{"compound": "Hf₂V₂C₃", "space_group": "#12", "system": "Beᵢ defect", "method": "r2SCAN", "binding energy of one added Be atom [eV]": -1.46, "volume that one added Be atom takes up [Å³]": 7.3, "change of the cell's net moment with one Be atom added [μB]": 0.00}
{"compound": "TiV₂C₂", "space_group": "#71", "system": "Beᵢ defect", "method": "r2SCAN", "binding energy of one added Be atom [eV]": -1.45, "volume that one added Be atom takes up [Å³]": 4.9, "change of the cell's net moment with one Be atom added [μB]": 0.00}
{"compound": "6H-Ba₃CaRu₂O₉", "system": "Beᵢ defect", "method": "r2SCAN", "binding energy of one added Be atom [eV]": 1.66, "volume that one added Be atom takes up [Å³]": 13.0, "change of the cell's net moment with one Be atom added [μB]": 0.00}
{"compound": "Ni₅Si₂", "space_group": "#66", "system": "Beᵢ defect", "method": "r2SCAN", "remark": "with the framework broken", "binding energy of one added Be atom [eV]": -0.02}
{"compound": "V₃N₂", "space_group": "#167", "system": "Beᵢ defect", "method": "r2SCAN", "binding energy of one added Be atom [eV]": -2.64, "volume that one added Be atom takes up [Å³]": 6.5, "change of the cell's net moment with one Be atom added [μB]": 0.00}
{"compound": "CoCN₂", "space_group": "#194", "system": "Beᵢ defect", "method": "r2SCAN", "binding energy of one added Be atom [eV]": 0.06, "volume that one added Be atom takes up [Å³]": 6.7, "change of the cell's net moment with one Be atom added [μB]": 2}
{"compound": "ScNi₃As₂", "space_group": "#12", "system": "Beᵢ defect", "method": "r2SCAN", "binding energy of one added Be atom [eV]": -0.97, "volume that one added Be atom takes up [Å³]": 9.1, "change of the cell's net moment with one Be atom added [μB]": 0.00}
{"compound": "Pd₇In", "space_group": "#139", "system": "Beᵢ defect", "method": "r2SCAN", "binding energy of one added Be atom [eV]": 0.68, "volume that one added Be atom takes up [Å³]": 10.6, "change of the cell's net moment with one Be atom added [μB]": 0.00}
{"compound": "TaW", "space_group": "#227", "system": "Beᵢ defect", "method": "r2SCAN", "remark": "sensitive to the k-mesh", "binding energy of one added Be atom [eV]": -3.55}
{"compound": "Fe₂CoSn", "space_group": "#216", "system": "Beᵢ defect", "method": "r2SCAN", "remark": "sensitive to the k-mesh", "binding energy of one added Be atom [eV]": -2.42}
{"compound": "NaCl-type CdS", "system": "Beᵢ defect", "method": "r2SCAN", "remark": "sensitive to the k-mesh, may include the filling of a band", "binding energy of one added Be atom [eV]": -0.48}
{"compound": "NaGaO₂", "space_group": "#61", "system": "Beᵢ defect", "method": "r2SCAN", "remark": "with the framework broken", "binding energy of one added Be atom [eV]": -1.52}
{"compound": "IrPt₂", "space_group": "#164", "system": "Beᵢ defect", "method": "r2SCAN", "binding energy of one added Be atom [eV]": -0.46, "volume that one added Be atom takes up [Å³]": 10.3, "change of the cell's net moment with one Be atom added [μB]": 0.00}
{"compound": "ErNi₂Al₃", "space_group": "#191", "system": "Beᵢ defect", "method": "r2SCAN", "remark": "4f moments left out", "binding energy of one added Be atom [eV]": -0.84, "volume that one added Be atom takes up [Å³]": 6.3, "change of the cell's net moment with one Be atom added [μB]": 0.00}
{"compound": "MoZn₇", "space_group": "#225", "system": "Beᵢ defect", "method": "r2SCAN", "binding energy of one added Be atom [eV]": -1.34, "volume that one added Be atom takes up [Å³]": 13.2, "change of the cell's net moment with one Be atom added [μB]": 0.00}